{"formula": "ordered Si0.5Ge0.5", "sg": "R3m, No. 160", "expt.": "Si0.5Ge0.5 (alloy, amorphous): optical gap = 1.45 eV (film, hydrogenated a-Si,Ge:H, about 50 at.% Ge, glow discharge, Tauc plot)", "xc": "DFT-HSE06", "calculated band gap [eV]": 1.0}
{"formula": "rutile GeO2", "sg": "P42/mnm", "case": "-1.5% uniaxial strain along [001]", "expt.": "unstrained GeO2 (rutile, P42/mnm): band gap = 4.68 eV", "xc": "GLLB-SC", "calculated band gap [eV]": 3.6}
{"formula": "PbSb2Te4", "case": "two-dimensional structure", "xc": "DFT-PBEsol", "calculated band gap [eV]": 0.7}
{"formula": "In3P2As", "sg": "P3m1, No. 156", "xc": "PBE0", "calculated band gap [eV]": 1.7}
{"formula": "ZrMn2", "sg": "Fd-3m, No. 227", "case": "on the lattice of ZrV2", "xc": "revPBE", "calculated band gap [eV]": 0.0}
{"formula": "SiC", "sg": "R-3m", "expt.": "SiC (phase not stated): band gap = 3.0 eV (indirect)", "xc": "rSCAN", "calculated band gap [eV]": 0.7}
{"formula": "Sc2AlN3", "sg": "P-3m1", "xc": "DFT-r2SCAN", "calculated band gap [eV]": 0.7}
{"formula": "Hf2Zr3Ti3Si8", "sg": "Pmm2, No. 25", "xc": "optB88-vdW", "calculated band gap [eV]": 0.0}
{"formula": "Zr2SnMoSe8", "sg": "P2/m, No. 10", "xc": "SCAN", "calculated band gap [eV]": 0.0}
{"formula": "In2AlPAs2", "sg": "Cm, No. 8", "case": "at 4 GPa", "xc": "GW (G0W0@PBEsol)", "calculated band gap [eV]": 1.4}
{"formula": "YAgSTe", "sg": "Pmm2, No. 25", "xc": "GW (G0W0@PBEsol)", "calculated band gap [eV]": 0.9}
{"formula": "SrAl2HfO6", "sg": "Imm2, No. 44", "xc": "HSE06@PBE", "calculated band gap [eV]": 5.9}